Simulation summary

formula; case; functional; remark; result
α-cristobalite SiO2(101) with 4.9 single silanols per nm²; "reaction O-Al(iBu)2* + H2O → O-Al(iBu)(OH)* + isobutane (co-reactant's ligand exchange; following O-H* + Al(iBu)3 → O-Al(iBu)2* + isobutane; the grafted Al is bonded to one O and one OH of the surface), 1.63 nm² cell"; rev-vdW-DF2//r2SCAN+rVV10; r2SCAN+rVV10 missed its lab check on barriers; "activation barrier (from the adsorbed state) 0.56 eV; transition-state energy (relative to the separated reactants) -0.28 eV; reverse barrier (from the adsorbed products) 1.08 eV"
otherwise H-covered Ge(001)-2×1; reaction F* + H* → HF(g) (recombinative desorption) at the two atoms of one dimer (Ge-F and Ge-H), 2.56 nm² cell; HSE06-D3(BJ)//r2SCAN+rVV10 with a ωB97M-V cluster correction; r2SCAN+rVV10 missed its lab check on barriers; "activation barrier 1.97 eV; reverse barrier (from the adsorbed products) 0.48 eV"
Si(110) with a single fluorine atom chemisorbed on each first-layer silicon atom; "etch step (*Si)(*SiF)SiF2 + H2O(g) → (*Si)SiF2(OH) + *SiHF (H2O breaking the Si-Si chain bond; once the site has reacted with 1 F2), simulation box with 1.25 nm² in-plane area"; rev-vdW-DF2//r2SCAN+rVV10; r2SCAN+rVV10 missed its lab check on barriers; "activation barrier (from the adsorbed state) 1.54 eV; transition-state energy (relative to the separated reactants) 1.08 eV; reverse barrier 1.78 eV"
H-terminated Si0.5Ge0.5(100)-(2×1) with one H per dimer atom; "reaction Si-H* + Si2Cl6 → Si-Si(SiCl3)Cl2* + HCl (ligand exchange on a hydrogen-ended surface; SiCl3 = trichlorosilyl), slab model with a 1.22 nm² lateral cell"; rev-vdW-DF2//r2SCAN+rVV10; "not checked against measurements; one random arrangement of the alloy"; "activation barrier (from the adsorbed state) 1.69 eV; transition-state energy (relative to the separated reactants) 1.24 eV; reverse barrier (from the adsorbed products) 0.96 eV; overall barrier (largest rise from any state to a later one, desorption included) 1.69 eV"
Si3N4 (amorphous, surface NH2: 4.3 nm⁻², surface NH: 4.3 nm⁻²); etch step (*N)2(*NH)Si(NH2) + HF(g) + NH3(g) → (*N)2(*NH)SiF + NH3(g) + NH3(g) (HF replacing NH2, with NH3 as the proton's relay), at the silicon atom originally bound to nitrogen at 1.71, 1.71, 1.81 and 1.85 Å, with the 1.71 Å bond being cleaved, 1.16 nm² slab model; r2SCAN+rVV10; "this method missed its lab check on barriers; a proton is already shared or passed in the adsorbed state; its edge-sharing tetrahedra may be unusually reactive; one patch of a glass that a learned potential made; one site of one small amorphous model; the surface is metastable, as it has a lower form"; activation barrier (from the adsorbed state) 1.11 eV